First-principles data

When barium monoferrite (BaFe₂S₄) ((001) plane strained biaxially by +2.4%) is calculated with r2SCAN+rVV10, the total magnetic moment per atom is 0.00 μ_B/atom.
We ran DFT-PBE on FeCo₂Mn [Pmmm] (at the lattice parameters of FeCo₂Pt) and found that its total magnetic moment per atom is 2.20 μ_B/atom.
When CoPd (Fm-3m) is measured, the saturation moment per atom is 1.16 μB (extrapolated to 0 K and infinite field, magnetic induction). We ran DFT-r2SCAN on CoPd [P3m1] and found that its total magnetic moment per atom is 1.15 μ_B/atom.
We ran PBE+D3(BJ) on VCl₂ [C2/m] ((001) plane strained biaxially by +2.25%, remaining dimensions unchanged) and found that its total magnetic moment per atom is 0.00 μ_B/atom.
As measured, Ho (P63/mmc) has a saturation moment per atom of 10.3 μB (observed saturation moment). When Ho [P6₃/mmc] is calculated with DFT-PBEsol, the total magnetic moment per atom is 3.36 μ_B/atom.
When V6Ag6Zn [R-3m] is calculated with DFT-PBE, the total magnetic moment per atom is 0.00 μ_B/atom.
We ran DFT-PBEsol on Fe₃PtNi₄ [R3̄m] and found that its total magnetic moment per atom is 1.35 μ_B/atom.
When BaCaCr₂O₆ [P4/mmm] (AFM, alternating (001) planes) is calculated with DFT-PBEsol, the total magnetic moment per atom is 0.00 μ_B/atom.
When LiAgFeTe₂ [C2/m] (3 GPa) is calculated with DFT-PBEsol (remark: not the ground state), the total magnetic moment per atom is 0.62 μ_B/atom.
We ran WC on Co₂PdPt [P2₁/m] and found that its total magnetic moment per atom is 1.07 μ_B/atom.
We ran PBE+U on Rb₄CdNi₃F₁₂ [R3̄m] and found that its total magnetic moment per atom is 0.30 μ_B/atom.
Experimentally, unstrained MnB2 (P6/mmm) has a saturation moment per atom of 0.19 μB (per Mn atom, corrected for Mn3B4 impurity). We ran AM05 on MnB₂ [P6/mmm] ((112̄0) plane strained biaxially by -3.6%, remaining dimensions unchanged) (remark: not the ground state) and found that its total magnetic moment per atom is 0.55 μ_B/atom.
When CoSn2P2O10 [P21/c] is calculated with PBE+U, the total magnetic moment per atom is 0.20 μ_B/atom.
When NbW2ReSe8 [P3m1] is calculated with PBE+D3(BJ), the total magnetic moment per atom is 0.04 μ_B/atom.
When FeCo₉ [P6̄m2] (3 GPa) is calculated with DFT-PBE, the total magnetic moment per atom is 1.65 μ_B/atom.
When PtFe5 [Cmmm] is calculated with DFT-PBE, the total magnetic moment per atom is 2.31 μ_B/atom.
We ran DFT-PBE on Fe₂VAs₃ [Pm] and found that its total magnetic moment per atom is 0.08 μ_B/atom.
When MnSi₂ [Fm3̄m] is calculated with revPBE, the total magnetic moment per atom is 0.59 μ_B/atom.
We ran DFT (LDA) on Fe₂Co₂N [P4/mmm] ((001) plane strained biaxially by +1.6%) and found that its total magnetic moment per atom is 1.48 μ_B/atom.
When SrCaVO₄ [I4mm] is calculated with DFT-PBEsol, the total magnetic moment per atom is 0.12 μ_B/atom.
When Cs2Fe3TiF12 [C2/m] is calculated with DFT-r2SCAN, the total magnetic moment per atom is 0.22 μ_B/atom.
When Bi₂FeAlO₆ [R3] is calculated with WC, the total magnetic moment per atom is 0.50 μ_B/atom.
When a sheet of FeNbS4 is calculated with DFT-PBE (remark: not the ground state), the total magnetic moment per atom is 0.00 μ_B/atom.
We ran DFT-PBE on Mn₃Fe₃C [Fd3̄m] and found that its total magnetic moment per atom is 1.71 μ_B/atom.
When L21 CrCo₂Ge (8 GPa) is calculated with DFT-PBEsol (remark: doubtful), the total magnetic moment per atom is 1.00 μ_B/atom.
When Eu2HgCd [Fm-3m] (on the lattice of Eu2HgIn) is calculated with DFT (LDA), the total magnetic moment per atom is 3.62 μ_B/atom.
When Ni₅Au₃ [I4/mmm] ((110) plane strained biaxially by -3%) is calculated with DFT-PBEsol, the total magnetic moment per atom is 0.31 μ_B/atom.
We ran DFT-PBE on NdAlO₃ perovskite [R3̄c] (at the lattice parameters of LaAlO₃) and found that its total magnetic moment per atom is 0.60 μ_B/atom.
We ran DFT-PBEsol on ScCo₄Si [P6̄m2] ((0001) plane strained biaxially by -2.4%) and found that its total magnetic moment per atom is 0.63 μ_B/atom.
When Mg4VN4 [P-43m] is calculated with DFT-PBE, the total magnetic moment per atom is 0.11 μ_B/atom.
We ran DFT (LDA) on MnSO₄ [Cmcm] ((100) plane strained biaxially by +0.75%) and found that its total magnetic moment per atom is 0.83 μ_B/atom.
In the lab, unstrained Fe0.8Ni0.2 (alloy) shows a saturation moment per atom of 2.22 μB. We ran WC on Fe₄Ni [Fmmm] ((001) plane strained biaxially by +2%, remaining dimensions unchanged) and found that its total magnetic moment per atom is 2.09 μ_B/atom.